Cd3 S3 Te1 Zn1 (No. 160) was studied in GW (G0W0@r²SCAN), where its calculated band gap equals 1.8 eV.

Within rVV10, CuC4N2H4Cl2 (No. 12) is found to have a calculated band gap of 0.5 eV.